Computed values

tetragonal PaC2 (protactinium carbide) [I4/mmm], (001) facet, 12.2 Å thick film
functional: LDA
remark: doubtful: it includes the strain energy of another functional's geometry
γ_surf: 1.94 J m⁻²

rhombohedral AsCsF6(11-20) surface [R-3], 3.7 Å thick film
functional: PBEsol
γ_surf: 0.12 J m⁻²

BaCuF4 [Cmc21], (010) surface, 21.4 Å film
functional: SevenNet-0 (machine-learned potential)
γ_surf: 0.27 J m⁻²

tetragonal Sc3InN4 (scandium indium nitride) [I4/mmm], (100) facet, 11.3 Å thick film
functional: LDA
remark: doubtful: it includes the strain energy of another functional's geometry
γ_surf: 1.36 J m⁻²

WIrO4 [Cmmm], (010) surface, 9.9 Å film
functional: PBE
remark: doubtful: it includes the strain energy of another functional's geometry
γ_surf: 1.05 J m⁻²

rhombohedral CaTlScN2 (calcium thallium scandium nitride) [R3m], (11-20) facet, 5.1 Å thick film
functional: rev-vdW-DF2
remark: doubtful: it includes the strain energy of another functional's geometry
γ_surf: 1.49 J m⁻²

rhombohedral ScGaO3 (scandium gallium oxide) [R3c], (11-20) facet, 7.7 Å thick film
functional: r2SCAN
remark: doubtful: it includes the strain energy of another functional's geometry
γ_surf: 1.49 J m⁻²

Sc2O3 [P-3m1], (10-11) surface, 10.3 Å film
functional: r2SCAN
γ_surf: 2.06 J m⁻²

trigonal Te [P3121], (0001) surface, 6.0 Å film
functional: PBE+D3(BJ)
γ_surf: 0.38 J m⁻²

Ga3As2Sb [Imm2], (100) surface, 8.3 Å film
functional: PBE
remark: doubtful: it includes the strain energy of another functional's geometry
γ_surf: 0.51 J m⁻²

hexagonal MoP (molybdenum phosphide) [P6_3/mmc], (10-10) facet, 8.3 Å thick film
functional: LDA
γ_surf: 1.90 J m⁻²

hcp Co(0001) surface, 6.0 Å thick film
functional: EAM (force field)
γ_surf: 2.42 J m⁻²
expt.: Co (β (HCP), P63/mmc): mean surface energy 2.1 J/m²

Cu2As [P4/nmm], (100) surface, 5.6 Å film
functional: r2SCAN+rVV10
remark: doubtful: it includes the strain energy of another functional's geometry
γ_surf: 1.16 J m⁻²

Au3Ag [C2/m], (010) surface, 8.6 Å film
functional: PBEsol
γ_surf: 1.21 J m⁻²

trigonal AsGaInN(11-20) surface [P3m1], 5.6 Å thick film
functional: r2SCAN
γ_surf: 0.73 J m⁻²

rhombohedral As3In5P2(11-20) surface [R3m], 8.5 Å thick film
functional: PBEsol
γ_surf: 0.57 J m⁻²

trigonal EuGaAl2As (europium gallium aluminum arsenide) [P3m1], (11-20) facet, 4.2 Å thick film
functional: MACE-MPA-0 (machine-learned potential)
γ_surf: 0.67 J m⁻²

monoclinic Be3S4Se2Zn3(010) surface [Cm], 11.2 Å thick film
functional: PBEsol
remark: doubtful: it includes the strain energy of another functional's geometry
γ_surf: 0.66 J m⁻²

orthorhombic MnCoF4 (manganese cobalt fluoride) [Cmmm], (100) facet, 6.7 Å thick film
functional: PET-OMat-S (machine-learned potential)
remark: not the ground state
γ_surf: 0.50 J m⁻²

GaAlN2 [Pmn21], (100) surface, 9.5 Å film
functional: PBEsol
remark: doubtful: it includes the strain energy of another functional's geometry
γ_surf: 2.15 J m⁻²

hexagonal AgCl (silver chloride) [P6_3mc], (10-10) facet, 3.6 Å thick film
functional: PBEsol
γ_surf: 0.12 J m⁻²

rhombohedral NiAgAl2 intermetallic [R3m], (11-20) facet, 8.6 Å thick film
functional: PBE
γ_surf: 1.07 J m⁻²

monoclinic InGa5As6 (indium gallium arsenide) [Cm], (010) facet, 18.2 Å thick film
functional: PBEsol
γ_surf: 0.68 J m⁻²

cubic NiCu2 intermetallic [Fm-3m], (110) facet, 11.4 Å thick film
functional: PBE
remark: doubtful: it includes the strain energy of another functional's geometry
γ_surf: 1.22 J m⁻²